compound	space group	system	theory	remark	γ_surf [J/m^2]
PtInSn	F-43m	(111) face	r2SCAN+rVV10	-	1.0
SiNH	R3m	(01-15) face	r2SCAN+rVV10	-	1.2
AcNiC2	Cc	(100) face, non-spin-polarized	r²SCAN	-	0.8
Zn3In3N4	R3m	(0001) face	r²SCAN	-	0.3
Pm2Sn2O7	Fd-3m	(211) face	r2SCAN+rVV10	may be polar	2.2
In7GeCAs7S32	P1	(111) surface	r2SCAN+rVV10	may be polar	0.5
Nb4Pt4In3Ga	P-43m	(111) face	GGA-PBEsol	may be polar	1.8
MnFe6Co	P4/mmm	(110) face	r²SCAN	-	2.4
La8AuGaAl6O24	P-1	(101) face	r²SCAN	-	1.2
Sr2As7I	P21/m	(100) face	r²SCAN	-	0.2
In3BiTe	P21/m	(10-2) surface	r2SCAN+rVV10	perhaps lowered by a distortion	0.3
Ba3Y2Si3O12	Ia-3d	(110) surface	r²SCAN	-	1.3
Bi3Mn2SbS8	Cm	(001) face	r2SCAN+rVV10	-	0.3
YAu4	I4/m	(211) surface	r²SCAN	perhaps lowered by a distortion	1.1
La7Sc8ThO24	P-1	(1-10) face	r²SCAN	-	1.2
MgHfAs2	P-3m1	(01-12) face	r²SCAN	-	0.9